compound, space group, case, theory, remark, average outward breathing displacement of the defect's nearest neighbours [Å], maximum host-atom displacement Δr_max [Å]
AlGaPSb, No. 156, "neutral P vacancy (site 2 of 3), supercell of 48 atoms", r2SCAN, -, -0.357, 1.047
Al4Ca2CuGa3, No. 115, "neutral Ga vacancy (5-fold site), supercell of 30 atoms", r2SCAN, -, -0.119, 0.220
Co7Ge4, No. 187, "neutral Co vacancy (site 2 of 4), supercell of 33 atoms", PBEsol, -, -0.029, 0.319
InMg7Sn2, No. 139, "neutral Mg on the Sn site, supercell of 30 atoms", r2SCAN, -, -0.031, 0.168
LaTl2P2S7, C2/m, "neutral P vacancy (next to 4 S), 24-atom cell", r2SCAN, -, -0.397, 1.700
Y6Si2PTe3, C2/m, "neutral Te vacancy (site 2 of 2), 36-atom cell", r2SCAN, -, -0.012, 0.036
CCrNZr, No. 160, "neutral N vacancy, supercell of 28 atoms", r2SCAN, not the ground state, 0.060, 0.073
Ga4GeSr2Zn3, No. 115, "neutral Ge on the Zn site (5-fold site), supercell of 30 atoms", r2SCAN, -, 0.060, 0.075
AsCoNb4, No. 124, "neutral Co vacancy, supercell of 24 atoms", r2SCAN, -, -0.048, 0.091
Sr3Ni4Sb4, I-42m, "neutral Sb-on-Ni antisite, 33-atom cell", r2SCAN, -, 0.440, 0.882
In3Ga2AlN6, P2, "neutral N vacancy (next to 1 Al, 1 Ga and 2 In), 24-atom cell", r2SCAN, -, -0.002, 0.242
PdSSn, No. 198, "neutral S vacancy, supercell of 24 atoms", r2SCAN, -, 0.075, 0.210
Cu9YZr2, No. 166, "neutral Zr on the Cu site (site 1 of 3), supercell of 36 atoms", r2SCAN, -, 0.109, 0.199
Ga3In4SeTe6, No. 2, "neutral Se on the In site (next to 1 Se and 5 Te), supercell of 28 atoms", r2SCAN, -, 0.075, 0.178
Nb2WMo, P4/mmm, "neutral Mo-on-Nb antisite, 32-atom cell", r2SCAN, -, -0.025, 0.025
Mg4SbSn, No. 123, "neutral Sb on the Sn site, supercell of 48 atoms", r2SCAN, -, 0.051, 0.052
La3ScSe8Sr3, No. 166, "neutral Sr vacancy, supercell of 30 atoms", r2SCAN, -, 0.070, 0.124
Ba2O6PbRu, No. 87, "neutral Pb on the Ba site, supercell of 30 atoms", r2SCAN, -, -0.002, 0.387
Hf2S5Se3Ta2, No. 156, "neutral Se on the S site (site 5 of 5), supercell of 36 atoms", r2SCAN+D3(BJ), -, 0.081, 0.081
RhSi3Y3, No. 2, "neutral Y vacancy (16-fold site), supercell of 28 atoms", r2SCAN, -, -0.025, 0.128
MoTe8TiW2, No. 25, "neutral W vacancy (site 1 of 2), supercell of 24 atoms", r2SCAN+rVV10, -, -0.046, 0.125
Co3MoSi5, No. 119, "neutral Si on the Co site (next to 8 Si), supercell of 36 atoms", r2SCAN, -, 0.159, 0.178
Co3Ir3Mo2, No. 6, "neutral Co on the Ir site (site 1 of 3), supercell of 32 atoms", r2SCAN, -, -0.025, 0.036
As3STe4Y8, No. 166, "neutral S on the Te site (site 1 of 2), supercell of 32 atoms", r2SCAN, -, -0.176, 0.176
CuGe2P3, Cc, "neutral Ge-on-P antisite (site 2 of 3), 36-atom cell", r2SCAN, -, 0.051, 0.211
La3O12Ti4, No. 38, "neutral La vacancy (site 3 of 3), supercell of 38 atoms", r2SCAN, -, 0.193, 0.302
Cu11LaNi, No. 2, "neutral Cu vacancy (next to 8 Cu and 2 Ni), supercell of 26 atoms", r2SCAN, -, -0.029, 0.141
MoS3Te5W3, No. 1, "neutral Te vacancy (site 1 of 5), supercell of 24 atoms", r2SCAN+rVV10, -, -0.075, 0.124
GeHf4Si, No. 97, "neutral Ge vacancy, supercell of 24 atoms", r2SCAN, -, -0.018, 0.039
CuRu4Ti5, No. 83, "neutral Ti vacancy (next to 8 Ru), supercell of 30 atoms", r2SCAN, -, 0.036, 0.110
Cd3Mg3O8Zn2, No. 38, "neutral Cd vacancy (site 1 of 2), supercell of 32 atoms", r2SCAN, -, 0.090, 0.160
MoTa3, No. 225, "neutral Mo vacancy, supercell of 32 atoms", r2SCAN, -, -0.077, 0.077